{"compound": "Ti2V2C3N", "space_group": "R-3m, No. 166", "system": "neutral vanadium antisite on the Ti site, supercell of 32 atoms", "method": "HSE06", "density of states within about 0.4 eV of the Fermi energy [states/eV per atom]": 0.353}
{"compound": "TiCo2Ni", "space_group": "P4/mmm, No. 123", "method": "PBEsol", "density of states within about 0.4 eV of the Fermi energy [states/eV per atom]": 0.993, "spin polarisation of the electronic states near the Fermi level [%]": -42.17, "largest atomic spin magnetic moment [μB]": 0.887}
{"compound": "HfZrCoSi2", "space_group": "C2/m, No. 12", "system": "neutral C in an interstitial position (C_{i}), supercell of 30 atoms", "method": "PBEsol", "density of states within about 0.4 eV of the Fermi energy [states/eV per atom]": 0.554}
{"compound": "Rh3CoAl4", "space_group": "P4/mmm, No. 123", "method": "HSE06", "density of states within about 0.4 eV of the Fermi energy [states/eV per atom]": 0.182, "spin polarisation of the electronic states near the Fermi level [%]": 37.71, "largest atomic spin magnetic moment [μB]": 1.239}
{"compound": "NbSi7C8", "space_group": "P-4m2", "system": "neutral Nb vacancy, 64-atom cell", "method": "HSE06", "density of states within about 0.4 eV of the Fermi energy [states/eV per atom]": 0.122}
{"compound": "Nb2PdPtGe2", "space_group": "Pmc2_1, No. 26", "method": "HSE06", "density of states within about 0.4 eV of the Fermi energy [states/eV per atom]": 0.427, "excess enthalpy over a mechanical mixture of Pnma NbPtGe and Pnma NbPdGe [meV per atom]": -4.918}
{"compound": "NbPdCu4", "space_group": "F-43m", "system": "neutral Nb vacancy, 24-atom cell", "method": "rev-vdW-DF2", "density of states within about 0.4 eV of the Fermi energy [states/eV per atom]": 0.465}
{"compound": "In3Sn3Se8", "space_group": "R-3m, No. 166", "method": "PBEsol", "density of states within about 0.4 eV of the Fermi energy [states/eV per atom]": 0.403}
{"compound": "CoAgAl2", "space_group": "Cmme, No. 67", "method": "r²SCAN", "density of states within about 0.4 eV of the Fermi energy [states/eV per atom]": 0.172}
{"compound": "Zr6AuSn", "space_group": "Pm-3, No. 200", "system": "In substituting for Sn (InSn), sublattice concentration 1/4", "method": "HSE06", "density of states within about 0.4 eV of the Fermi energy [states/eV per atom]": 0.648}
{"compound": "HfRh2Zn", "space_group": "P4/mmm, No. 123", "system": "neutral Zn vacancy defect (VZn), supercell of 32 atoms", "method": "rev-vdW-DF2", "density of states within about 0.4 eV of the Fermi energy [states/eV per atom]": 0.209}
{"compound": "BaPtPdIn2", "space_group": "P4/nmm, No. 129", "method": "SOGGA", "density of states within about 0.4 eV of the Fermi energy [states/eV per atom]": 0.556}